Simulation summary

According to DFT-LDA, a nanosheet of CoAsO4 [C2/m, no. 12] (layer count 1) has an electron affinity of 6.3 eV.

At the BLYP level, the (001) surface of Sr3SiO [Pnma] (14.1 Å film) shows an electron affinity of 1.6 eV.

At the SCAN+rVV10 level, the ordered Hf0.5Ti0.5S2(100) surface [P21, no. 4] (film 17.4 angstroms in thickness) shows an electron affinity of 5.6 eV.

According to r2SCAN meta-GGA, the RaAg2SiSe4(001) surface [I222, no. 23] (film 8.4 angstroms in thickness) has an electron affinity of 3.3 eV.

At the HLE17 level, the NaCuC2(110) surface [P4/mmm, no. 123] (film 13.1 angstroms in thickness) shows an electron affinity of 3.9 eV.

According to TPSS, the Ba2SeH2(10-11) surface [P-3m1, no. 164] (film 17.3 angstroms in thickness) has an electron affinity of 0.7 eV.

At the r2SCAN meta-GGA level, the PbSn4SeTe4(100) surface [I4/mmm, no. 139] (film 8.8 angstroms in thickness) shows an electron affinity of 3.9 eV.

At the r2SCAN+D4 level, a nanosheet of copper(III) fluoride [C2/m, no. 12] (2 ML) shows an electron affinity of 8.4 eV.